r2SCAN predicts that K2Zn(SO4)2·6H2O in P21/c has an elastic tensor component C44 of 10.4 GPa, an elastic tensor component C55 of 16.6 GPa, an elastic tensor component C66 of 9.6 GPa, an elastic tensor component C15 of -5.4 GPa, an elastic tensor component C25 of 0.7 GPa and an elastic tensor component C35 of -1.3 GPa.
r2SCAN + spin-orbit coupling gives C17H18N2S2 in P-1 a r2SCAN gap with SOC of 3.45 eV.
r2SCAN gives LaCeAsO2 in I4mm a V/N of 19.3 A^3/atom.
r2SCAN predicts that MgRhIrGa in F-43m has a compression modulus of 192 GPa.
r2SCAN predicts that Zn5Al in C2/m has a dip position in the reflection spectrum of 490 nm and a R at the reflectance dip of 75 %.
r2SCAN predicts that LaRhIn in C2/m has a Vzz at the In nucleus of 10.3 ×10²¹ V/m², an indium electric field gradient (EFG) asymmetry parameter of 0.89, an In NQCC (absolute value) of 192 MHz and a highest-frequency In NQR line of 29.9 MHz.
r2SCAN+rVV10 shifted to the HSE06 gap gives NaTlCuBr3 in P21/m a long-wavelength index of refraction of 1.96, an ε∞ of 3.84, a n(589 nm) of 2.02, a long-wavelength Δn of 0.036, a double refraction for 589 nm light of 0.046 and a νd of 22.
HSE06 gives C16H10Se4 in P21/c a computed minimum direct energy gap of 1.85 eV and a computed energy gap including spin-orbit interaction of 1.75 eV.
r2SCAN gives TiPdAuAl in F-43m a bare conduction-electron plasma energy Ep of 4.49 eV, a lowest-energy plasmon of 13.07 eV, a total solar absorptance of an opaque surface of 48 %, a daylight transmittance of a 10 nm film of 33 % and an average interband contribution to Im(ε) in the 800–2500 nm range of 27.
r2SCAN predicts that Rb2GaF5 in P4/mmm has an average partial charge on rubidium by Bader partitioning of 0.92 e, an average partial charge on gallium by Bader partitioning of 2.18 e and an average partial charge on fluorine by Bader partitioning of -0.80 e.
r2SCAN+rVV10 shifted to the HSE06 gap predicts that CaC2O4·3H2O in P-1 has a lowest photon energy with direct absorption coefficient α_dir ≥ 1 μm⁻¹ of 5.76 eV, a computed onset–gap separation (E_onset − E_gap) of 0.32 eV, a lowest photon energy with direct absorption coefficient α_dir ≥ 10 μm⁻¹ of 6.44 eV, a direct optical absorption coefficient α at λ = 589 nm of 0.00 per μm and a maximum theoretical PV efficiency for a 0.5-micrometer-thick absorber (direct absorption only) of 0.0 %.
r2SCAN predicts that Li6O(AsO4)Br in F-43m has an energy separation between the two highest valence bands of 0.00 eV.